Computed values

PBEsol run on hydroxylated (101) face of α-cristobalite SiO2 with 4.9 OH nm⁻² present as single silanols, band of the symmetric C-H stretch of CH3 bonded to C (one mode per cell) at the reacting site after the step O-H* + Ru(EtCp)(dmpd) → O-Ru(EtCp)* + Hdmpd (dmpd = 2,4-dimethylpentadienyl), 1.6 nm² surface cell (remark: not checked against measurements; the product may have lower forms) finished: absolute IR intensity A per cell (E-field perpendicular to the surface) = 1.2 km/mol
rev-vdW-DF2 run on H-capped (001) face of silicon with 2×1 periodicity, band of the rock of SiH2 bonded to two Si (the higher in wavenumber of 2 such; one mode per cell) at the reacting site before the step H* + H* → H2(g) (with both atoms from the first of two neighbouring top atoms that aren't dimerised (SiH-H and SiH-H); each site atom also has an outer H), 2.4 nm² surface cell (remark: not checked against measurements; less sure, as it couples to atoms that were held) finished: absolute IR intensity A per cell (E-field perpendicular to the surface) = 0.1 km/mol